DFT results

We ran hybrid DFT (HSE06) on Na3Ni3AsO8 (P-1) and found that its maximum absolute site-projected moment within Ni spheres is 1.69 Bohr magnetons and its maximum absolute site-projected moment within O spheres is 0.12 Bohr magnetons.

When ScHfNi2 (Fm-3m) is calculated with DFT (r2SCAN), the electronic density of states N(EF) with SO coupling is 0.76 per eV per atom and the cohesion energy calculated with SO coupling is 5.23 eV per atom.

We ran r²SCAN shifted to the HSE06 gap on KAg4F7 (Cm) and found that its long-wavelength refractive index is 2.08, its optical dielectric constant is 4.34, its refractive index at a wavelength of 589 nm is 3.16, its static electronic birefringence is 0.541, its birefringence at 589 nm is 1.970 and its direct absorption onset at α = 1 μm⁻¹ is 2.09 eV.

When Rb3Sr2NpO6 (C2/m) is calculated with r²SCAN+U, the saturation magnetic polarisation Js is 0.10 T.